First-principles data

compound  system  method  remark  distance from the attacked Zr to the leaving O [Å]  distance from the attacked Zr to the molecule's attacking H [Å]  distance from the molecule's attacking H to the transferred H [Å]  distance from the leaving O to the transferred H [Å]
non-crystalline Zr2Al2O7  reaction Zr-O + H2 → Zr-H + H-O of one molecule with one Zr-O bond, at a 2.16 Å Zr–O bond taken as representative, attacked Zr coordinated to 6 O, leaving O to 1 Al and 2 Zr at angles of 117° and 125° to the bond, FS  r2SCAN+rVV10  a learned potential made the glass; other bonds change too; the attacked bond doesn't fully break  2.41  1.92  2.75  1.00